Computed values

Within r²SCAN, polar orthorhombic (space group No. 29) Hf0.5Zr0.5O2 co-substituted with La (12.5% of cation sites) and Ti (6.25% of cation sites) plus compensating O-site vacancies (3.12% of O sites) (no applied stress, random alloy modelled by one Hf13Zr13La4Ti2O62 SQS, single-domain, axis convention: 1 the longest axis, 3 parallel to P on the fluorite-referenced branch) (remark: not checked against measurements) is found to have a piezoelectric stress constant e31 of -0.30 C/m², a piezoelectric stress constant e32 of -0.54 C/m², a piezoelectric stress constant e15 of 0.11 C/m² and a piezoelectric stress constant e24 of 0.76 C/m².